Simulation summary

[rev-vdW-DF2//r2SCAN+rVV10] bare W(110), reaction [C4H12NSi]* + HfCp(NMe2)3 → NMe2* + [C4H12NSi]Hf(C5H5)(NMe2)2* (HfCp(NMe2)3 = (cyclopentadienyl)tris(dimethylamido)hafnium) at a full inhibitor layer of bis(dimethylamino)dimethylsilane (bound by SiMe2(NMe2)2 → SiC4H12N* + C2H6N*; 1.3 per nm²), 1.48 nm² cell (remark: not checked against measurements; from a constrained structure, not a true saddle): apparent activation energy relative to the separated reactants = 3.42 eV, energy barrier with respect to the adsorbed state = 4.04 eV
[HSE06-D3(BJ)//r2SCAN+rVV10] amorphous Si3N4 with 4.3 NH2 and 4.3 NH per nm², reaction [C6H5O]* + MoO2Cl2 → Cl* + [C6H5O]MoO2Cl at a full inhibitor layer of phenol (bound by phenol → C6H5O* + H*; 1.7 per nm²), less one molecule per cell,, 1.16 nm² cell (remark: not checked against measurements; its edge-sharing tetrahedra may be unusually reactive; one patch of a glass that a learned potential made; the slab has a lower form): apparent activation energy relative to the separated reactants = 0.45 eV, energy barrier with respect to the adsorbed state = 2.16 eV, reaction energy before product desorption, relative to the separated reactants = -0.70 eV, ΔE, separated reactants → separated products = 0.35 eV
[optB88-vdW//r2SCAN+rVV10] a-HfO₂ (6.7 OH/nm²), reaction O-[C6H15Si]* + HfCp(NMe2)3 → O-Hf(C5H5)(NMe2)2* + [C6H15Si]NMe2 (HfCp(NMe2)3 = (cyclopentadienyl)tris(dimethylamido)hafnium) at a full inhibitor layer of butyl(dimethylamino)dimethylsilane (bound by SiMe2(nBu)(NMe2) + H* → SiC6H15* + C2H7N; 2.5 per nm²), 1.19 nm² cell (remark: not checked against measurements; from a constrained structure, not a true saddle; one patch of a glass that a learned potential made): apparent activation energy relative to the separated reactants = 3.42 eV, energy barrier with respect to the adsorbed state = 4.48 eV
[optB88-vdW//r2SCAN+rVV10] bare Ru(0001), reaction RuO4 → RuO3* + O* at a full inhibitor layer of benzotriazole (bound by benzotriazole → C6H5N3*; 1.9 per nm²), less one molecule per cell,, 1.57 nm² cell (remark: not checked against measurements; from a constrained structure, not a true saddle): apparent activation energy relative to the separated reactants = -4.56 eV, change in transition-state energy due to the inhibitor (inhibited − uninhibited, most favorable site on each) = 0.00 eV
[ωB97M-V//r2SCAN+rVV10] methyl-terminated amorphous SiO₂ with residual OH (2.8 Si-CH₃ and 1.4 OH per nm²), a model of SiOCH, reaction [C5H15N2Si]* + Ru(tmm)(CO)3 → [C5H15N2Si]Ru(tmm)(CO)2* + CO (Ru(tmm)(CO)3 = tricarbonyl(trimethylenemethane)ruthenium) at a full inhibitor layer of tris(dimethylamino)(methyl)silane (bound by SiMe(NMe2)3 + H* → SiC5H15N2* + C2H7N; 0.7 per nm²), 1.45 nm² cell (remark: not checked against measurements; an unconfirmed saddle; one patch of a glass that a learned potential made; the slab may have a lower form): apparent activation energy relative to the separated reactants = 1.34 eV, energy barrier with respect to the adsorbed state = 1.93 eV
[HSE06-D3(BJ)//r2SCAN+rVV10] amorphous Al2O3 with 7.2 F per nm², reaction MoOCl4 → MoOCl3* + Cl*, 1.11 nm² cell (remark: r2SCAN+rVV10 missed its lab check on barriers; one patch of a glass that a learned potential made; the slab has a lower form): apparent activation energy relative to the separated reactants = -0.94 eV
[r2SCAN+rVV10] bare Si(100), with buckled dimers (p(2×2)), reaction GeCl4 → GeCl3* + Cl*, 1.18 nm² cell (remark: this method missed its lab check on barriers; a lower path may exist): apparent activation energy relative to the separated reactants = -0.36 eV
[r2SCAN on r2SCAN+rVV10 geometries] P-doped silica glass (PSG, atomic P/Si = 1/8, Si₃₂P₄O₇₄ supercell), reaction Si-O + HF → Si-F + H-O of one molecule with one Si-O bond, lowest found in a search over such bonds (remark: barely checked against measurements; the glass is a bond-switching model; probably about 0.2 eV too low, to judge by coupled cluster on molecules; the molecule may have easier ways to react): transition state energy ETS (referenced to the free gas and pristine glass) = 0.55 eV
[rev-vdW-DF2//r2SCAN+rVV10] bare copper(110), reaction [C4H9S]* + Hf(NMe2)4 → NMe2* + [C4H9S]Hf(NMe2)3 (Hf(NMe2)4 = tetrakis(dimethylamido)hafnium) at a full inhibitor layer of butanethiol (bound by BuSH → C4H9S* + ½ H2; 5.6 per nm²), less one molecule per cell,, 1.08 nm² cell (remark: not checked against measurements; a higher saddle may lie on the way; a surface atom is drawn up, over an unknown barrier; an inhibitor lifts off the surface, over an unknown barrier; from a constrained structure, not a true saddle; the true top may be higher): apparent activation energy relative to the separated reactants = 1.70 eV, energy barrier with respect to the adsorbed state = 2.36 eV
[optB88-vdW//r2SCAN+rVV10] bare TiN(100), reaction WCl5 → WCl4* + Cl* at a full inhibitor layer of acetylacetone (enol) (bound by Hacac → C5H7O2* + ½ H2; 3.4 per nm²), less one molecule per cell,, 1.78 nm² cell (remark: not checked against measurements; from a constrained structure, not a true saddle): apparent activation energy relative to the separated reactants = -2.55 eV, energy barrier with respect to the adsorbed state = 0.01 eV, change in transition-state energy due to the inhibitor (inhibited − uninhibited, most favorable site on each) = 1.91 eV
[PBE0-D3(BJ) on r2SCAN+rVV10 geometries] p-OSG (SiCOH) with 2 CH3 per 3 Si (cell composition Si₂₇C₁₈O₄₅H₅₄), reaction Si-O + HF → Si-F + H-O of one molecule with one Si-O bond, at one 1.62 Å bond picked as typical, with the attacked Si bonded to 3 O and 1 C, and the leaving O to 2 Si at an angle of 139° to the bond (remark: barely checked against measurements; the glass is a bond-switching model; probably about 0.2 eV too low, to judge by coupled cluster on molecules; the highest of 2 saddles): transition state energy ETS (referenced to the free gas and pristine glass) = 1.05 eV, E_act with respect to the molecule's most favorable state next to the bond = 1.50 eV
[r2SCAN+rVV10] bare Mo(110), reaction Mo(NtBu)2(NMe2)2 → Mo(NtBu)2(NMe2)* + NMe2* (Mo(NtBu)2(NMe2)2 = bis(tert-butylimido)bis(dimethylamido)molybdenum) at a full inhibitor layer of acetylacetone (enol) (bound by Hacac → C5H7O2* + ½ H2; 3.3 per nm²), 1.54 nm² cell (remark: not checked against measurements; from a constrained structure, not a true saddle): apparent activation energy relative to the separated reactants = 4.65 eV, energy barrier with respect to the adsorbed state = 5.44 eV, change in transition-state energy due to the inhibitor (inhibited − uninhibited, most favorable site on each) = 9.31 eV